Calculated properties

Compound; Symmetry; System; Functional; Result
(11-20) trigonal As2NiO6 surface; P-31m; 7.3-Å-thick slab; GGA-PBE; electron affinity χ 6.1 eV
(001) monoclinic intermetallic NiCu6 surface; C2/m; 7.6-Å-thick slab; WC; density of states within about 0.2 eV of the Fermi energy 0.458 states/eV per atom
monoclinic AlAsGa2InP3; Pm; -; revPBE+D3(BJ); volume 22 Å³ per atom
orthorhombic CNTaW; Pmm2; P-on-C substitution (PC), 1/8 substitution; GGA-PBEsol; substitutional energy 1.1 eV